tetragonal AgCuLa6 (I4/mmm, tetragonal) | r²SCAN | crystal binding energy relative to isolated atoms: 3.90 eV/atom | DOS(E_F): 0.95 per eV per atom | unenhanced Sommerfeld coefficient γ: 17.92 mJ/(mol K²) | ρ_calc: 6.48 g cm⁻³
BaTe2 (C2/m) | r²SCAN+rVV10 | energy above the convex hull: 67 meV/atom
C34H20F4O2 (P-1) | r²SCAN+rVV10 shifted to the HSE06 gap | direct absorption coefficient at 589 nm: 20 per μm
rhombohedral Bi6O12W (R-3, rhombohedral), W-on-Bi antisite defect (W_Bi), under the most favorable growth conditions for the defect | r²SCAN+rVV10 with HSE06 band edges (remark: further charges may be stable) | formation energy at the VBM for charge state +3: -4.02 eV | formation energy at the VBM for charge state +1: 0.29 eV
orthorhombic CuLaSr (Pmma, orthorhombic) | r²SCAN | DOS(E_F): 0.77 per eV per atom | unenhanced Sommerfeld coefficient γ: 5.43 mJ/(mol K²)
orthorhombic Al5P3Se3 (Pmm2, orthorhombic) | r²SCAN | one-dimensional rms displacement of Al atoms at 0 K: 0.052 angstrom | one-dimensional rms displacement of P atoms at 0 K: 0.049 angstrom | one-dimensional rms displacement of Se atoms at 0 K: 0.044 angstrom
tetragonal MnNi12Si3 (P4/mmm, tetragonal) | r²SCAN + SOC | orbital contribution to the Mn magnetic moment with spins oriented along the c axis: 0.012 μ_B | orbital moment of Mn for a-axis magnetisation: 0.014 μ_B
monoclinic CrTe4V (C2/m, monoclinic) | r²SCAN + SOC | chromium orbital moment m_orb for the [−0.04 0 1] spin direction: 0.018 μ_B | vanadium orbital moment m_orb for the [−0.04 0 1] spin direction: -0.040 μ_B | Cr orbital magnetic moment (spin quantization axis along b): 0.020 μ_B